VASP (PBE, k-mesh) gives OV⁰ in 3C-SiC with C at a back site a zero-phonon line of 0.9918 eV, a Huang-Rhys factor S of 1.76 and a Stark dipole along z of -0.387 D.
ΔSCF r²SCAN predicts that the neutral VV center in 3C-SiC under (+2, +2, −2)% strain has a zero-phonon line of 0.8356 eV.